wurtzite AlN in P63mc, S on N's site next to a vacancy of Al, charge -1, spin 1/2, about C1 symmetry, nucleus: N with 4 Al at 1.88 to 1.90 Å, 2.89 Å from the atom with the most spin, the lower in isotropic coupling's size of 2 such
functional: DD-PBE0 on HSE06 geometries
isotropic ¹⁴N hfcc: 3.64 MHz
nitrogen-14 anisotropic hyperfine parameter (A∥ − a)/2: 1.84 MHz
quadrupolar coupling constant C$_{Q}$ for nitrogen-14: -0.04 MHz
net unpaired spin inside the atomic Voronoi polyhedron: 0.031 electrons